## monoclinic O₂Zr (P2₁/c), (Cl_O–V_O) defect complex, charge 0, spin 1/2, on the O site with 3 Zr at a mean 2.09 Å and the O site with 3 Zr at a mean 2.09 Å, about C1 symmetry, nucleus: Zr with 7 O at 2.06 to 2.25 Å, 3.36 Å from the atom with the most spin
HSE06 hybrid DFT results
remark: hardly checked against measurements for such a metal; much of the isotropic part may be the PAW potential's error; the isotropic part is numerically unsure by about 3 MHz; the orbital term is left out, and may be large; the isotropic part lacks core polarization
A(⁹¹Zr) principal value (smallest in magnitude): -4.54 MHz
⁹¹Zr principal hyperfine coupling constant of intermediate magnitude: -5.93 MHz
A(⁹¹Zr) principal value (largest in magnitude): -7.14 MHz